First-principles data

Calculations on LuAsO3 (R-3c, #167) with SevenNet-l3i5 (machine-learned potential) (remark: without LO-TO splitting) yield a top zone-centre optical mode of 522 1/cm.

Calculations on YScN2 (P3m1) with GGA-PBEsol yield a K0 of 141 GPa.